Calculated properties

PBEsol on rescaled r2SCAN geometries predicts that a freestanding 1.95 nm thick membrane with (100) surface orientation, made of AlIr in Pm-3m (13 atomic layers, both faces Al-terminated, 300 K, current along [011]) (remark: not checked against measurements; the relaxation wasn't fully converged) has a ballistic conductance per unit width G/W of 10.4 G₀/nm, a ballistic conductance normalised to cross-sectional area of 0.414 ×10¹⁵ S/m², a (G_bal/A)/(G_bal/A)_bulk of 1.29, a ratio of electrical conductivity to that of the bulk for a common constant relaxation time of 0.999 and a percentage of ballistic conductance carried by majority-spin electrons of 58 %. PBEsol on rescaled r2SCAN geometries gives a freestanding 0.72 nm thick membrane with (100) surface orientation, made of NiAl (nickel monoaluminide) in Pm-3m (5 atomic layers, both faces Al-terminated, with 6.1 O atoms/nm² adsorbed in an ordered layer on the top face, 300 K, current along [011]) (remark: not checked against measurements) a ballistic conductance per unit width G/W of 8.64 G₀/nm, a ballistic conductance normalised to cross-sectional area of 0.936 ×10¹⁵ S/m², a (G_bal/A)/(G_bal/A)_bulk of 0.907 and a ratio of electrical conductivity to that of the bulk for a common constant relaxation time of 0.678. RPBE on rescaled r2SCAN geometries predicts that a freestanding 1.23 nm thick membrane with (111) surface orientation, made of CoSi₂ (cobalt disilicide) in Fm-3m (12 atomic layers, both faces Si-terminated and cut 0.77 Å above the next Co layer, with 8.2 Cl atoms/nm² adsorbed in an ordered layer on the top face, 300 K, current along [10-1]) (remark: not checked against measurements) has a width-normalized ballistic conductance at ΔEF = -0.2 eV of 12.5 G₀/nm, a width-normalized ballistic conductance at ΔEF = -0.1 eV of 12.0 G₀/nm, a width-normalized ballistic conductance at ΔEF = +0.1 eV of 9.71 G₀/nm and a width-normalized ballistic conductance at ΔEF = +0.2 eV of 8.40 G₀/nm. PBEsol + non-self-consistent spin-orbit coupling on rescaled r2SCAN geometries predicts that a free-standing 0.8 nm thick (0001) film of MoP in P-6m2 (5 atomic layers, both faces Mo-terminated, with 5.5 F atoms/nm² adsorbed in an ordered layer on the top face, 300 K, current along [11-20]) (remark: not checked against measurements) has a ballistic conductance per unit width G/W of 6.94 G₀/nm, a ballistic conductance normalised to cross-sectional area of 0.681 ×10¹⁵ S/m², a (G_bal/A)/(G_bal/A)_bulk of 1.09 and a ratio of electrical conductivity to that of the bulk for a common constant relaxation time of 0.468. DFT (r2SCAN) gives a freestanding 0.22 nm thick membrane with (0001) surface orientation, made of NbSi₂ (niobium disilicide) in P6₂22 (1 atomic layer, 300 K, current along [11-20]) (remark: not checked against measurements; magnetic here, unlike the bulk, perhaps spuriously; another spin state competes) a ballistic conductance per unit width G/W of 4.56 G₀/nm, a ballistic conductance normalised to cross-sectional area of 1.61 ×10¹⁵ S/m², a (G_bal/A)/(G_bal/A)_bulk of 4.50, a ratio of electrical conductivity to that of the bulk for a common constant relaxation time of 7.60 and a percentage of ballistic conductance carried by majority-spin electrons of 38 %. PBEsol on rescaled r2SCAN geometries predicts that a freestanding 1.1 nm thick membrane with (100) surface orientation, made of CoSi (cobalt monosilicide) in P2₁3 (20 atomic layers, both faces Co/Si-terminated and cut 0.87 Å above the next Co/Si layer, 300 K, current along the less conductive in-plane <100> axis) (remark: not checked against measurements; functionals differ widely on its moments) has a ballistic conductance per unit width G/W of 4.77 G₀/nm, a ballistic conductance normalised to cross-sectional area of 0.337 ×10¹⁵ S/m², a (G_bal/A)/(G_bal/A)_bulk of 4.46 and a ratio of electrical conductivity to that of the bulk for a common constant relaxation time of 3.69. PBEsol + non-self-consistent spin-orbit coupling on rescaled r2SCAN geometries predicts that a freestanding 0.85 nm thick membrane with (0001) surface orientation, made of Ru (ruthenium metal) in P6₃/mmc (4 atomic layers, 300 K, current along [1-100]) (remark: not checked against measurements) has a width-normalized ballistic conductance at ΔEF = -0.2 eV of 20.0 G₀/nm, a width-normalized ballistic conductance at ΔEF = -0.1 eV of 19.5 G₀/nm, a width-normalized ballistic conductance at ΔEF = +0.1 eV of 19.9 G₀/nm and a width-normalized ballistic conductance at ΔEF = +0.2 eV of 17.4 G₀/nm. RPBE on rescaled r2SCAN geometries gives a freestanding 0.78 nm thick membrane with (001) surface orientation, made of WSi₂ (tungsten silicide) in I4/mmm (6 atomic layers, both faces Si-terminated and cut 1.29 Å above the next W layer, 300 K, current along [010]) (remark: not checked against measurements) a width-normalized ballistic conductance at ΔEF = -0.2 eV of 7.27 G₀/nm, a width-normalized ballistic conductance at ΔEF = -0.1 eV of 5.32 G₀/nm, a width-normalized ballistic conductance at ΔEF = +0.1 eV of 7.42 G₀/nm and a width-normalized ballistic conductance at ΔEF = +0.2 eV of 7.55 G₀/nm. DFT (r2SCAN) predicts that a free-standing 0.24 nm thick (100) film of PtAl in P213 (2 atomic layers, both faces Al/Pt-terminated and cut 0.92 Å above the next Al/Pt layer, 300 K, current along the less conductive in-plane <100> axis) (remark: not checked against measurements) has a ballistic conductance per unit width G/W of 4.03 G₀/nm, a ballistic conductance normalised to cross-sectional area of 1.28 ×10¹⁵ S/m², a (G_bal/A)/(G_bal/A)_bulk of 6.34 and a ratio of electrical conductivity to that of the bulk for a common constant relaxation time of 10.2. PBEsol + non-self-consistent spin-orbit coupling on rescaled r2SCAN geometries predicts that a freestanding 0.63 nm thick membrane with (100) surface orientation, made of W (wolfram) in Im-3m (4 atomic layers, 300 K, current along [011]) (remark: not checked against measurements; functionals differ widely on its moments) has a width-normalized ballistic conductance at ΔEF = -0.2 eV of 5.01 G₀/nm, a width-normalized ballistic conductance at ΔEF = -0.1 eV of 5.37 G₀/nm, a width-normalized ballistic conductance at ΔEF = +0.1 eV of 6.40 G₀/nm and a width-normalized ballistic conductance at ΔEF = +0.2 eV of 6.21 G₀/nm. RPBE on rescaled r2SCAN geometries gives a freestanding 0.7 nm thick membrane with (001) surface orientation, made of Ni₂Si (dinickel silicide) in Pnma (12 atomic layers, both faces Ni-terminated and cut 0.64 Å above the next Si layer, 300 K, current along [100]) (remark: not checked against measurements) a width-normalized ballistic conductance at ΔEF = -0.2 eV of 5.98 G₀/nm, a width-normalized ballistic conductance at ΔEF = -0.1 eV of 6.55 G₀/nm, a width-normalized ballistic conductance at ΔEF = +0.1 eV of 6.27 G₀/nm and a width-normalized ballistic conductance at ΔEF = +0.2 eV of 6.81 G₀/nm. r2SCAN on rescaled PBEsol geometries gives a free-standing 4.98 nm thick (111) film of Pt in Fm-3m (22 atomic layers, 300 K, current along [1-21]) (remark: not checked against measurements) a width-normalized ballistic conductance at ΔEF = -0.2 eV of 116 G₀/nm, a width-normalized ballistic conductance at ΔEF = -0.1 eV of 119 G₀/nm, a width-normalized ballistic conductance at ΔEF = +0.1 eV of 94.2 G₀/nm and a width-normalized ballistic conductance at ΔEF = +0.2 eV of 78.8 G₀/nm.